Computed values

NbSe3 (P2_1/m) | optB86b-vdW | V/N: 21.3 A^3/atom